Calculated properties

compound & space group & method & result \\
\hline
Sr6ScGa(BO3)6 & R-3 & r²SCAN & Sr-projected ⟨ω$_{ph}$⟩ 140 cm-1; Sc-projected ⟨ω$_{ph}$⟩ 274 cm-1; Ga-projected ⟨ω$_{ph}$⟩ 236 cm-1; B-projected ⟨ω$_{ph}$⟩ 899 cm-1; O-projected ⟨ω$_{ph}$⟩ 477 cm-1 \\
tetragonal Mg$_{2}$SnSiAs$_{4}$ & I$\bar{4}$ & r2SCAN+rVV10 & Mg-projected ⟨ω$_{ph}$⟩ 244 cm-1; Sn-projected ⟨ω$_{ph}$⟩ 136 cm-1; Si-projected ⟨ω$_{ph}$⟩ 336 cm-1; As-projected ⟨ω$_{ph}$⟩ 164 cm-1 \\
huntite (CaMg$_{3}$(CO$_{3}$)$_{4}$) & - & r²SCAN & Ca-projected ⟨ω$_{ph}$⟩ 201 cm-1; Mg-projected ⟨ω$_{ph}$⟩ 320 cm-1; C-projected ⟨ω$_{ph}$⟩ 1032 cm-1; O-projected ⟨ω$_{ph}$⟩ 532 cm-1 \\
tetragonal lanthanum vanadate & I4$_{1}$/amd & r²SCAN & La-projected ⟨ω$_{ph}$⟩ 137 cm-1; V-projected ⟨ω$_{ph}$⟩ 425 cm-1; O-projected ⟨ω$_{ph}$⟩ 411 cm-1 \\
ZrCu2P2 & P-3m1 & r²SCAN & Zr-projected ⟨ω$_{ph}$⟩ 152 cm-1; Cu-projected ⟨ω$_{ph}$⟩ 143 cm-1; P-projected ⟨ω$_{ph}$⟩ 313 cm-1 \\
orthorhombic ZnPt$_{3}$O$_{6}$ & Cmmm & r²SCAN & Zn-projected ⟨ω$_{ph}$⟩ 138 cm-1; Pt-projected ⟨ω$_{ph}$⟩ 193 cm-1; O-projected ⟨ω$_{ph}$⟩ 530 cm-1 \\
orthorhombic Ca$_{2}$MoO$_{4}$ & Pbca & r2SCAN+U & Ca-projected ⟨ω$_{ph}$⟩ 222 cm-1; Mo-projected ⟨ω$_{ph}$⟩ 244 cm-1; O-projected ⟨ω$_{ph}$⟩ 401 cm-1 \\
B$_2$Co$_3$Ho & #191 & r²SCAN & Ho-projected ⟨ω$_{ph}$⟩ 118 cm-1; Co-projected ⟨ω$_{ph}$⟩ 240 cm-1; B-projected ⟨ω$_{ph}$⟩ 511 cm-1 \\